YAP (YAlO3)
functional: r2SCAN
Y 4d orbital occupancy per atom: 1.2
DOS-weighted average of E − E_VBM over occupied Y 4d states: -2.55 eV
Al 3p orbital occupancy per atom: 0.7
DOS-weighted average of E − E_VBM over occupied Al 3p states: -3.68 eV
O 2p orbital occupancy per atom: 5.1
DOS-weighted average of E − E_VBM over occupied O 2p states: -2.05 eV

LuRhF7 (P2_1, monoclinic)
functional: r2SCAN
Lu 5d orbital occupancy per atom: 0.9
DOS-weighted average of E − E_VBM over occupied Lu 5d states: -4.26 eV
Lu 4f orbital occupancy per atom: 14
DOS-weighted average of E − E_VBM over occupied Lu 4f states: -1.89 eV
Rh 4d orbital occupancy per atom: 6.6
DOS-weighted average of E − E_VBM over occupied Rh 4d states: -3.25 eV

Na2BaU2O7 (I4/mmm, tetragonal)
functional: r2SCAN+U
O 2p orbital occupancy per atom: 4.8
DOS-weighted average of E − E_VBM over occupied O 2p states: -2.81 eV

ZrRhAu2 (P4/nmm, tetragonal)
functional: r2SCAN
Zr 4d orbital occupancy per atom: 3.0
barycentre of the filled part of the Zr 4d band referenced to the Fermi energy: -2.95 eV
Rh 4d orbital occupancy per atom: 8.3
barycentre of the filled part of the Rh 4d band referenced to the Fermi energy: -2.52 eV
Au 5d orbital occupancy per atom: 9.6
barycentre of the filled part of the Au 5d band referenced to the Fermi energy: -4.91 eV

TiPt7Ge2 (I4/mmm, tetragonal)
functional: r2SCAN
Ti 3d orbital occupancy per atom: 2.7
barycentre of the filled part of the Ti 3d band referenced to the Fermi energy: -3.26 eV
Pt 5d orbital occupancy per atom: 9.0
barycentre of the filled part of the Pt 5d band referenced to the Fermi energy: -3.79 eV
Ge 4s orbital occupancy per atom: 1.4
barycentre of the filled part of the Ge 4s band referenced to the Fermi energy: -10.11 eV

Cs2CdI2Cl2 (I4/mmm, tetragonal)
functional: r2SCAN+rVV10
Cl 3p orbital occupancy per atom: 5.7
DOS-weighted average of E − E_VBM over occupied Cl 3p states: -1.80 eV

La2BiNF (I-4m2, tetragonal)
functional: r2SCAN
La 5d orbital occupancy per atom: 1.5
barycentre of the filled part of the La 5d band referenced to the Fermi energy: -3.25 eV
La 4f orbital occupancy per atom: 0.2
barycentre of the filled part of the La 4f band referenced to the Fermi energy: -2.18 eV
Bi 6s orbital occupancy per atom: 1.8
barycentre of the filled part of the Bi 6s band referenced to the Fermi energy: -10.27 eV

TmNiIn (P-62m, hexagonal)
functional: r2SCAN
In 5p orbital occupancy per atom: 2.4
barycentre of the filled part of the In 5p band referenced to the Fermi energy: -2.62 eV

Y3Rh5Ga2 (P4/mbm, tetragonal)
functional: r2SCAN
Ga 4p orbital occupancy per atom: 2.1
barycentre of the filled part of the Ga 4p band referenced to the Fermi energy: -3.43 eV

La2RhPd3Si4 (P-4m2, tetragonal)
functional: r2SCAN
La 5d orbital occupancy per atom: 2.2
barycentre of the filled part of the La 5d band referenced to the Fermi energy: -2.74 eV
La 4f orbital occupancy per atom: 0.2
barycentre of the filled part of the La 4f band referenced to the Fermi energy: -2.18 eV
Rh 4d orbital occupancy per atom: 8.4
barycentre of the filled part of the Rh 4d band referenced to the Fermi energy: -2.95 eV

FeF4 (P2_12_12_1, orthorhombic)
functional: r2SCAN+U
Fe 3d orbital occupancy per atom: 5.5
DOS-weighted average of E − E_VBM over occupied Fe 3d states: -5.34 eV
F 2p orbital occupancy per atom: 5.5
DOS-weighted average of E − E_VBM over occupied F 2p states: -2.21 eV

Lu3GaSe2 (Immm, orthorhombic)
functional: r2SCAN
Lu 5d orbital occupancy per atom: 2.1
Lu 4f orbital occupancy per atom: 14
barycentre of the filled part of the Lu 4f band referenced to the Fermi energy: -5.69 eV
Ga 4s orbital occupancy per atom: 1.1
barycentre of the filled part of the Ga 4s band referenced to the Fermi energy: -6.37 eV
Ga 4p orbital occupancy per atom: 2.6

Ba2Zn3In4Ge (P-4m2)
functional: r2SCAN
In 5p orbital occupancy per atom: 2.7
barycentre of the filled part of the In 5p band referenced to the Fermi energy: -2.47 eV
Ge 4s orbital occupancy per atom: 1.5
barycentre of the filled part of the Ge 4s band referenced to the Fermi energy: -8.29 eV
Ge 4p orbital occupancy per atom: 3.1
barycentre of the filled part of the Ge 4p band referenced to the Fermi energy: -2.94 eV

Ti3Fe5 (P4/mmm, tetragonal)
functional: r2SCAN
Ti 3d orbital occupancy per atom: 2.9
barycentre of the filled part of the Ti 3d band referenced to the Fermi energy: -1.86 eV
Fe 3d orbital occupancy per atom: 6.8
barycentre of the filled part of the Fe 3d band referenced to the Fermi energy: -2.20 eV

Y3Pt7Ag2 (R-3m, rhombohedral)
functional: r2SCAN
Y 4d orbital occupancy per atom: 2.0
barycentre of the filled part of the Y 4d band referenced to the Fermi energy: -3.07 eV
Pt 5d orbital occupancy per atom: 9.0
barycentre of the filled part of the Pt 5d band referenced to the Fermi energy: -3.41 eV
Ag 4d orbital occupancy per atom: 9.8
barycentre of the filled part of the Ag 4d band referenced to the Fermi energy: -5.11 eV

Nb3Co2Si (Fd-3m, cubic)
functional: r2SCAN
Nb 4d orbital occupancy per atom: 4.3
barycentre of the filled part of the Nb 4d band referenced to the Fermi energy: -2.26 eV
Co 3d orbital occupancy per atom: 7.8
barycentre of the filled part of the Co 3d band referenced to the Fermi energy: -2.47 eV
Si 3p orbital occupancy per atom: 3.1
barycentre of the filled part of the Si 3p band referenced to the Fermi energy: -4.30 eV

Tl3PbMn2Cl9 (P-3m1, trigonal)
functional: r2SCAN+U+rVV10
Tl 6s orbital occupancy per atom: 2.0
DOS-weighted average of E − E_VBM over occupied Tl 6s states: -3.68 eV
Tl 6p orbital occupancy per atom: 0.6
Pb 6s orbital occupancy per atom: 2.0
DOS-weighted average of E − E_VBM over occupied Pb 6s states: -6.03 eV
Pb 6p orbital occupancy per atom: 1.3

Ba2CaPt2 (Immm, orthorhombic)
functional: r2SCAN
Ba 5p orbital occupancy per atom: 6.0
barycentre of the filled part of the Ba 5p band referenced to the Fermi energy: -14.00 eV
Pt 5d orbital occupancy per atom: 9.5
barycentre of the filled part of the Pt 5d band referenced to the Fermi energy: -2.72 eV

ZnVSF5 (P-1)
functional: r2SCAN+U
Zn 3d orbital occupancy per atom: 9.9
DOS-weighted average of E − E_VBM over occupied Zn 3d states: -5.55 eV
V 3d orbital occupancy per atom: 2.8
DOS-weighted average of E − E_VBM over occupied V 3d states: -3.51 eV
S 3p orbital occupancy per atom: 4.2
DOS-weighted average of E − E_VBM over occupied S 3p states: -2.72 eV

Zr3GeCN (P-3m1)
functional: r2SCAN
Zr 4d orbital occupancy per atom: 2.8
barycentre of the filled part of the Zr 4d band referenced to the Fermi energy: -3.20 eV
Ge 4s orbital occupancy per atom: 1.5
barycentre of the filled part of the Ge 4s band referenced to the Fermi energy: -8.74 eV
Ge 4p orbital occupancy per atom: 2.8
barycentre of the filled part of the Ge 4p band referenced to the Fermi energy: -2.88 eV

Y6Ir5Ag (Immm, orthorhombic)
functional: r2SCAN
Y 4d orbital occupancy per atom: 2.1
barycentre of the filled part of the Y 4d band referenced to the Fermi energy: -2.76 eV
Ir 5d orbital occupancy per atom: 8.1
barycentre of the filled part of the Ir 5d band referenced to the Fermi energy: -2.53 eV
Ag 4d orbital occupancy per atom: 9.7
barycentre of the filled part of the Ag 4d band referenced to the Fermi energy: -5.60 eV

YbAl3(BO3)4 (R32, rhombohedral)
functional: r2SCAN
Yb 5d orbital occupancy per atom: 1.0
DOS-weighted average of E − E_VBM over occupied Yb 5d states: -3.32 eV
Yb 4f orbital occupancy per atom: 13
DOS-weighted average of E − E_VBM over occupied Yb 4f states: -1.75 eV
Al 3p orbital occupancy per atom: 0.7
DOS-weighted average of E − E_VBM over occupied Al 3p states: -4.51 eV

PbS (P63/mmc)
functional: r2SCAN+rVV10
Pb 6s orbital occupancy per atom: 1.9
DOS-weighted average of E − E_VBM over occupied Pb 6s states: -7.35 eV
Pb 6p orbital occupancy per atom: 1.5
S 3p orbital occupancy per atom: 4.7
DOS-weighted average of E − E_VBM over occupied S 3p states: -2.56 eV

BaPdScSe3 (P2_1/m, monoclinic)
functional: r2SCAN+rVV10
Ba 5p orbital occupancy per atom: 6.0
barycentre of the filled part of the Ba 5p band referenced to the Fermi energy: -13.04 eV
Pd 4d orbital occupancy per atom: 9.2
barycentre of the filled part of the Pd 4d band referenced to the Fermi energy: -2.52 eV
Sc 3d orbital occupancy per atom: 1.7
Se 4p orbital occupancy per atom: 4.9